Computed values

Formula; Symmetry; System; Theory; Depth of the S K edge's first peak under the conduction band by the Bethe-Salpeter equation [eV]; Linear dichroism of the S K edge [Mb]
orthorhombic Bi₂Sn₂S₅; Pnma, No. 62; element: S; BSE on r²SCAN; -0.7; 0.19